gas-phase reaction AlCl2(NMe2) → AlHCl2 + MeN=CH2
functional: transition-state theory on r²SCAN-D4//PBE0-D3(BJ)
remark: not checked against measurements; the saddle lies below the separated products
decadic logarithm of k∞ in s⁻¹ at a temperature of 200 °C: -3.2
decadic logarithm of k∞ in s⁻¹ at a temperature of 300 °C: -0.3
decadic logarithm of k∞ in s⁻¹ at a temperature of 400 °C: 1.8

the gas-phase reaction GeCl3(NHiPr) → GeCl3(NH2) + propene
functional: transition-state theory on ωB97M(2)//PBE0-D3(BJ)
remark: not checked against measurements
decadic logarithm of k∞ in s⁻¹ at a temperature of 200 °C: -18.6
decadic logarithm of k∞ in s⁻¹ at a temperature of 300 °C: -13.0
decadic logarithm of k∞ in s⁻¹ at a temperature of 400 °C: -9.0

the gas-phase reaction SiPh(OMe)3 → SiHPh(OMe)2 + HCHO
functional: transition-state theory on PBE0-D3(BJ)
remark: not checked against measurements
decadic logarithm of k∞ in s⁻¹ at a temperature of 200 °C: -20.6
decadic logarithm of k∞ in s⁻¹ at a temperature of 300 °C: -14.7
decadic logarithm of k∞ in s⁻¹ at a temperature of 400 °C: -10.6

the gas-phase reaction SiEt(NMe2)3 → SiH(NMe2)3 + C2H4
functional: transition-state theory on ωB97M-V//PBE0-D3(BJ)
remark: not checked against measurements
decadic logarithm of k∞ in s⁻¹ at a temperature of 200 °C: -28.4
decadic logarithm of k∞ in s⁻¹ at a temperature of 300 °C: -21.3
decadic logarithm of k∞ in s⁻¹ at a temperature of 400 °C: -16.3

the gas-phase reaction Hf(NMe2)3(OEt) → HfH(NMe2)3 + MeCHO
functional: transition-state theory on CCSD(T)//PBE0-D3(BJ)
remark: not checked against measurements; the saddle lies below the separated products; a lower saddle may have been missed
decadic logarithm of k∞ in s⁻¹ at a temperature of 200 °C: -11.5
decadic logarithm of k∞ in s⁻¹ at a temperature of 300 °C: -7.3
decadic logarithm of k∞ in s⁻¹ at a temperature of 400 °C: -4.3

the gas-phase reaction InH2(tBu) → InH3 + Me2C=CH2
functional: transition-state theory on ωB97M(2)//PBE0-D3(BJ)
remark: not checked against measurements
decadic logarithm of k∞ in s⁻¹ at a temperature of 200 °C: -4.5
decadic logarithm of k∞ in s⁻¹ at a temperature of 300 °C: -1.5
decadic logarithm of k∞ in s⁻¹ at a temperature of 400 °C: 0.6

the gas-phase reaction SiMe2(NMe2)2 → SiHMe2(NMe2) + MeN=CH2
functional: transition-state theory on ωB97M(2)//PBE0-D3(BJ)
remark: not checked against measurements
decadic logarithm of k∞ in s⁻¹ at a temperature of 200 °C: -23.9
decadic logarithm of k∞ in s⁻¹ at a temperature of 300 °C: -17.4
decadic logarithm of k∞ in s⁻¹ at a temperature of 400 °C: -12.9

gas-phase reaction SiCl3(NHMe) → SiHCl3 + HN=CH2
functional: transition-state theory on PBE0-D3(BJ)
remark: not checked against measurements
decadic logarithm of k∞ in s⁻¹ at a temperature of 200 °C: -23.8
decadic logarithm of k∞ in s⁻¹ at a temperature of 300 °C: -17.4
decadic logarithm of k∞ in s⁻¹ at a temperature of 400 °C: -12.9

gas-phase reaction Te(NEt2)2 → Te(NHEt)(NEt2) + C2H4
functional: transition-state theory on CCSD(T)//PBE0-D3(BJ)
remark: not checked against measurements
decadic logarithm of k∞ in s⁻¹ at a temperature of 200 °C: -15.6
decadic logarithm of k∞ in s⁻¹ at a temperature of 300 °C: -10.5
decadic logarithm of k∞ in s⁻¹ at a temperature of 400 °C: -7.0

gas-phase reaction La(NEtMe)3 → LaH(NEtMe)2 + MeN=CHMe
functional: transition-state theory on ωB97M-V//PBE0-D3(BJ)
remark: not checked against measurements; the saddle lies below the separated products
decadic logarithm of k∞ in s⁻¹ at a temperature of 200 °C: 1.2
decadic logarithm of k∞ in s⁻¹ at a temperature of 300 °C: 4.5
decadic logarithm of k∞ in s⁻¹ at a temperature of 400 °C: 6.3

gas-phase reaction SbH2(OtBu) → SbH + tBuOH
functional: transition-state theory on r²SCAN-D4//PBE0-D3(BJ)
remark: not checked against measurements; the products need a change of spin
decadic logarithm of k∞ in s⁻¹ at a temperature of 200 °C: -6.5
decadic logarithm of k∞ in s⁻¹ at a temperature of 300 °C: -3.1
decadic logarithm of k∞ in s⁻¹ at a temperature of 400 °C: -0.6

gas-phase reaction TeHEt → Te + C2H6
functional: transition-state theory on ωB97M-V//PBE0-D3(BJ)
remark: not checked against measurements; the products need a change of spin
decadic logarithm of k∞ in s⁻¹ at a temperature of 200 °C: -4.9
decadic logarithm of k∞ in s⁻¹ at a temperature of 300 °C: -1.7
decadic logarithm of k∞ in s⁻¹ at a temperature of 400 °C: 0.5

the gas-phase reaction Si(NMe2)3(NEtMe) → SiH(NMe2)3 + MeN=CHMe
functional: transition-state theory on ωB97M(2)//PBE0-D3(BJ)
remark: not checked against measurements
decadic logarithm of k∞ in s⁻¹ at a temperature of 200 °C: -22.1
decadic logarithm of k∞ in s⁻¹ at a temperature of 300 °C: -15.9
decadic logarithm of k∞ in s⁻¹ at a temperature of 400 °C: -11.6

gas-phase reaction VO(OiPr)3 → VO(OH)(OiPr)2 + propene
functional: transition-state theory on ωB97M(2)//PBE0-D3(BJ)
remark: not checked against measurements
decadic logarithm of k∞ in s⁻¹ at a temperature of 200 °C: -12.5
decadic logarithm of k∞ in s⁻¹ at a temperature of 300 °C: -7.8
decadic logarithm of k∞ in s⁻¹ at a temperature of 400 °C: -4.4

gas-phase reaction SnH3(NiPr2) → SnH4 + iPrN=CMe2
functional: transition-state theory on CCSD(T)//PBE0-D3(BJ)
remark: not checked against measurements
decadic logarithm of k∞ in s⁻¹ at a temperature of 200 °C: -13.9
decadic logarithm of k∞ in s⁻¹ at a temperature of 300 °C: -9.1
decadic logarithm of k∞ in s⁻¹ at a temperature of 400 °C: -5.7

the gas-phase reaction Si(tBu)F3 → SiHF3 + Me2C=CH2
functional: transition-state theory on ωB97M(2)//PBE0-D3(BJ)
remark: not checked against measurements
decadic logarithm of k∞ in s⁻¹ at a temperature of 200 °C: -25.7
decadic logarithm of k∞ in s⁻¹ at a temperature of 300 °C: -18.9
decadic logarithm of k∞ in s⁻¹ at a temperature of 400 °C: -14.1

gas-phase reaction PH2(tBu) → PH3 + Me2C=CH2
functional: transition-state theory on PBE0-D3(BJ)
remark: not checked against measurements
decadic logarithm of k∞ in s⁻¹ at a temperature of 200 °C: -15.2
decadic logarithm of k∞ in s⁻¹ at a temperature of 300 °C: -10.1
decadic logarithm of k∞ in s⁻¹ at a temperature of 400 °C: -6.5

gas-phase reaction Hf(tBu)(OMe)3 → HfH(OMe)3 + Me2C=CH2
functional: transition-state theory on PBE0-D3(BJ)
remark: not checked against measurements
decadic logarithm of k∞ in s⁻¹ at a temperature of 200 °C: -3.3
decadic logarithm of k∞ in s⁻¹ at a temperature of 300 °C: -0.4
decadic logarithm of k∞ in s⁻¹ at a temperature of 400 °C: 1.7

gas-phase reaction SnH3(NEt2) → SnH2 + HNEt2
functional: transition-state theory on CCSD(T)//PBE0-D3(BJ)
remark: not checked against measurements
decadic logarithm of k∞ in s⁻¹ at a temperature of 200 °C: -6.8
decadic logarithm of k∞ in s⁻¹ at a temperature of 300 °C: -3.3
decadic logarithm of k∞ in s⁻¹ at a temperature of 400 °C: -0.8

gas-phase reaction AlH2(NEtMe) → AlH3 + MeN=CHMe
functional: transition-state theory on r²SCAN-D4//PBE0-D3(BJ)
remark: not checked against measurements; the saddle lies below the separated products
decadic logarithm of k∞ in s⁻¹ at a temperature of 200 °C: -1.4
decadic logarithm of k∞ in s⁻¹ at a temperature of 300 °C: 1.4
decadic logarithm of k∞ in s⁻¹ at a temperature of 400 °C: 3.2

gas-phase reaction Zr(NHMe)(OMe)3 → ZrH(OMe)3 + HN=CH2
functional: transition-state theory on r²SCAN-D4//PBE0-D3(BJ)
remark: not checked against measurements; the saddle lies below the separated products
decadic logarithm of k∞ in s⁻¹ at a temperature of 200 °C: -6.6
decadic logarithm of k∞ in s⁻¹ at a temperature of 300 °C: -3.2
decadic logarithm of k∞ in s⁻¹ at a temperature of 400 °C: -0.8

the gas-phase reaction TeH(NEt2) → Te + HNEt2
functional: transition-state theory on ωB97M-V//PBE0-D3(BJ)
remark: not checked against measurements; the products need a change of spin
decadic logarithm of k∞ in s⁻¹ at a temperature of 200 °C: -2.5
decadic logarithm of k∞ in s⁻¹ at a temperature of 300 °C: 0.3
decadic logarithm of k∞ in s⁻¹ at a temperature of 400 °C: 2.2

gas-phase reaction As(OMe)3 → AsH(OMe)2 + HCHO
functional: transition-state theory on ωB97M-V//PBE0-D3(BJ)
remark: not checked against measurements
decadic logarithm of k∞ in s⁻¹ at a temperature of 200 °C: -12.3
decadic logarithm of k∞ in s⁻¹ at a temperature of 300 °C: -7.9
decadic logarithm of k∞ in s⁻¹ at a temperature of 400 °C: -4.8

gas-phase reaction GeH3(SMe) → GeH2 + MeSH
functional: transition-state theory on CCSD(T)//PBE0-D3(BJ)
remark: not checked against measurements
decadic logarithm of k∞ in s⁻¹ at a temperature of 200 °C: -8.4
decadic logarithm of k∞ in s⁻¹ at a temperature of 300 °C: -4.5
decadic logarithm of k∞ in s⁻¹ at a temperature of 400 °C: -1.8

gas-phase reaction Ge(nPr)4 → GeH(nPr)3 + propene
functional: transition-state theory on r²SCAN-D4//PBE0-D3(BJ)
remark: not checked against measurements
decadic logarithm of k∞ in s⁻¹ at a temperature of 200 °C: -24.2
decadic logarithm of k∞ in s⁻¹ at a temperature of 300 °C: -17.5
decadic logarithm of k∞ in s⁻¹ at a temperature of 400 °C: -12.8

gas-phase reaction La(NEt2)3 → LaH(NEt2)2 + EtN=CHMe
functional: transition-state theory on ωB97M-V//PBE0-D3(BJ)
remark: not checked against measurements; the saddle lies below the separated products
decadic logarithm of k∞ in s⁻¹ at a temperature of 200 °C: 1.2
decadic logarithm of k∞ in s⁻¹ at a temperature of 300 °C: 4.6
decadic logarithm of k∞ in s⁻¹ at a temperature of 400 °C: 6.5

gas-phase reaction BH2(NiPr2) → BH3 + iPrN=CMe2
functional: transition-state theory on CCSD(T)//PBE0-D3(BJ)
remark: not checked against measurements; the saddle lies below the separated products
decadic logarithm of k∞ in s⁻¹ at a temperature of 200 °C: -8.0
decadic logarithm of k∞ in s⁻¹ at a temperature of 300 °C: -4.2
decadic logarithm of k∞ in s⁻¹ at a temperature of 400 °C: -1.5

the gas-phase reaction Zr(iPr)Cl3 → ZrHCl3 + propene
functional: transition-state theory on PBE0-D3(BJ)
remark: not checked against measurements; the saddle lies below the separated products
decadic logarithm of k∞ in s⁻¹ at a temperature of 200 °C: -0.7
decadic logarithm of k∞ in s⁻¹ at a temperature of 300 °C: 1.7
decadic logarithm of k∞ in s⁻¹ at a temperature of 400 °C: 3.4

the gas-phase reaction CrO2(OiPr)2 → CrO2H(OiPr) + Me2CO
functional: transition-state theory on CCSD(T)//PBE0-D3(BJ)
remark: not checked against measurements
decadic logarithm of k∞ in s⁻¹ at a temperature of 200 °C: -6.3
decadic logarithm of k∞ in s⁻¹ at a temperature of 300 °C: -2.8
decadic logarithm of k∞ in s⁻¹ at a temperature of 400 °C: -0.3

gas-phase reaction InCl2(NHMe) → InHCl2 + HN=CH2
functional: transition-state theory on ωB97M(2)//PBE0-D3(BJ)
remark: not checked against measurements
decadic logarithm of k∞ in s⁻¹ at a temperature of 200 °C: -6.0
decadic logarithm of k∞ in s⁻¹ at a temperature of 300 °C: -2.7
decadic logarithm of k∞ in s⁻¹ at a temperature of 400 °C: -0.3

gas-phase reaction TiCl3(OMe) → TiHCl3 + HCHO
functional: transition-state theory on r²SCAN-D4//PBE0-D3(BJ)
remark: not checked against measurements; the saddle lies below the separated products
decadic logarithm of k∞ in s⁻¹ at a temperature of 200 °C: -16.7
decadic logarithm of k∞ in s⁻¹ at a temperature of 300 °C: -11.4
decadic logarithm of k∞ in s⁻¹ at a temperature of 400 °C: -7.6

the gas-phase reaction Zn(vinyl)Cl → ZnHCl + C2H2
functional: transition-state theory on CCSD(T)//PBE0-D3(BJ)
remark: not checked against measurements
decadic logarithm of k∞ in s⁻¹ at a temperature of 200 °C: -15.3
decadic logarithm of k∞ in s⁻¹ at a temperature of 300 °C: -10.2
decadic logarithm of k∞ in s⁻¹ at a temperature of 400 °C: -6.6